Simulation summary

With r²SCAN, we obtain for MnHg2In4Sn2 (space group C2/m, No. 12) a mean imaginary relative permittivity ε″ due to interband transitions in the 800–2500 nm range of 75.8, a mean absorption cross section per unit volume of a small sphere in water at wavelengths from 700 to 1350 nm of 2.4 μm² per μm³ and a mean absorption cross section per unit volume of a small sphere in water at wavelengths from 400 to 700 nm of 10.3 μm² per μm³.
With r2SCAN+rVV10, we obtain for AlTiN2 (space group P4/nmm) a calculated band gap of 0.0 eV.